First-principles data

compound; space group; system; theory; remark; result
MgAlIn2; I-4m2; -; HSE06; -; theoretical E_gap 0.00 eV
aluminum selenide; Cc, #9; +1% isotropic strain within the (001) plane; PET-MAD-S 1.6 (machine-learned potential); -; "E_strained − E_unstrained 0.977 meV/atom; average in-plane stress (tensile positive) 0.615 GPa"
V2WSi2; P4/mbm; -; optB86b-vdW; doubtful: the average over energy may be far from the value at the Fermi level itself, and can even change the other way; density of states within about 0.2 eV of the Fermi energy 0.825 states/eV per atom
CsRb₄ICl₄; Imm2, #44; -; PBEsol; -; "Hill shear modulus 7.06 GPa; aggregate Young's modulus Y (VRH) 18.19 GPa; maximum zone-centre vibrational frequency of the computational cell 144.4 cm⁻¹; mixing enthalpy with respect to Immm CsRb₄I₅ and Immm CsRb₄Cl₅ 15.11 meV/atom; Poisson's ratio (Voigt–Reuss–Hill average) 0.287; isotropic aggregate V_P 2.734 km s⁻¹"
Al₃BN₂As₂; Cm, #8; -; PBEsol; -; wavenumber of the lowest-lying optical phonon at the Brillouin zone centre (negative if imaginary) 87.17 cm⁻¹
Ba₄MgZn₃Ge₄ (barium magnesium zinc germanide); I4̄2m, #121; -; BEEF-vdW; -; E_f -0.49 eV atom⁻¹
HfTi₂GeO₈; Imm2, #44; -; BEEF-vdW; -; V/N 11.1 Å³/atom
NaMnSe₂ (sodium manganese selenide); I4̄m2, #119; -; PET-OMat-S (machine-learned potential); -; incompressibility 33 GPa
CaCdO₂ (calcium cadmium oxide); P3₁21, #152; in the SrCdO₂ lattice; PBEsol; -; static k value 12.9
InMnO₃ (indium manganese oxide); P6₃/mmc, #194; under an applied pressure of 3 GPa; r2SCAN+SOC; -; magnetization M 0.80 μB/atom
TiS; P63/mmc; -2.4% biaxial strain in the (10-10) plane, other dimensions held; MACE-MPA-0 (machine-learned potential); -; "E_strained − E_unstrained 26.59 meV/atom; average in-plane stress (tensile positive) -12.70 GPa"
Ru-Ir-Cu-Al compound RuIr₂CuAl₄; P4mm, #99; -; MS-PBEl; -; theoretical E_gap 0.00 eV
RhB₂ (rhodium boride); Pmmn, #59; -; r²SCAN; -; E_f -0.11 eV atom⁻¹
Al₅As₃Se₃; Pmm2, #25; -; HSE06; -; E_f -0.79 eV atom⁻¹
Ti₆C (titanium carbide); P3̄1m, #162; -; r²SCAN; -; density of states within about 0.2 eV of the Fermi energy 0.730 states/eV per atom
Mg-Sc-Cu compound MgScCu₂; P4/mmm, #123; -; PET-OMat-S (machine-learned potential); without LO-TO splitting; maximum zone-center phonon frequency (no LO-TO splitting) 254 cm⁻¹